Calculated properties

double perovskite Ba₂FeWO₆ (space group Fm-3m), substitutional Ag on the Fe site (AgFe), 1 in every 4 substituted | r2SCAN+rVV10 | near-Fermi-level density of states (DOS, window half-width ≈ 0.4 eV): 0.191 states/eV per atom | DOS spin polarization near EF: -83.72 % | net spin magnetization integrated over the cell: 12.96 μ_B | maximum site-projected spin moment: 3.847 μ_B
trigonal TiMoSi₂C₄ (space group P3m1), neutral C antisite on the Si site (CSi) (site 2 of 2), periodic cell with 32 atoms | HSE06 | near-Fermi-level density of states (DOS, window half-width ≈ 0.4 eV): 0.228 states/eV per atom
BaZn2AlGe (space group C2) | BLYP | near-Fermi-level density of states (DOS, window half-width ≈ 0.4 eV): 0.303 states/eV per atom
hexagonal Y₆RhIn₂ (space group P-62m) | v2-sregTM | near-Fermi-level density of states (DOS, window half-width ≈ 0.4 eV): 1.337 states/eV per atom
rhombohedral Hf₂CN (space group R3m), substitutional Si on the C site (SiC), 1 in every 7 substituted | LDA | near-Fermi-level density of states (DOS, window half-width ≈ 0.4 eV): 0.329 states/eV per atom
Ag3GaBi3S8 (space group R-3m), neutral O interstitial, 30-atom cell | SCAN+rVV10 | near-Fermi-level density of states (DOS, window half-width ≈ 0.4 eV): 0.272 states/eV per atom
monoclinic TaW₄Mo (space group P2₁/m), substitutional Ti on the Ta site (TiTa), 1 in every 4 substituted | HSE06 | near-Fermi-level density of states (DOS, window half-width ≈ 0.4 eV): 0.332 states/eV per atom
tetragonal Hf₄Pd₂AgAu₅ (space group I4mm) | r2SCAN | near-Fermi-level density of states (DOS, window half-width ≈ 0.4 eV): 0.287 states/eV per atom | mixing enthalpy with respect to P4mm Hf₂PdAu₃ and P4mm Hf₂PdAg₃: -8.481 meV/atom